First-principles data

compound; system; method; remark; result
5-layer stack of BN in Ab Bc Ca Ab Bc stacking; stacking listed bottom to top, anions in uppercase; LDA; not checked against measurements; "perpendicular separation of neighbouring atomic planes across the gap between layers 1 and 2 from the bottom 3.228 Å; perpendicular separation of neighbouring atomic planes across the gap between layers 2 and 3 from the bottom 3.233 Å; perpendicular separation of neighbouring atomic planes across the gap between layers 3 and 4 from the bottom 3.233 Å; perpendicular separation of neighbouring atomic planes across the gap between layers 4 and 5 from the bottom 3.228 Å"
AbA/BcB/CaC/AcA-stacked 4-layer MoS₂; stacking listed bottom to top, anions in uppercase; optB86b-vdW; not checked against measurements; "perpendicular separation of neighbouring atomic planes across the gap between layers 1 and 2 from the bottom 3.036 Å; perpendicular separation of neighbouring atomic planes across the gap between layers 2 and 3 from the bottom 3.035 Å; perpendicular separation of neighbouring atomic planes across the gap between layers 3 and 4 from the bottom 3.059 Å"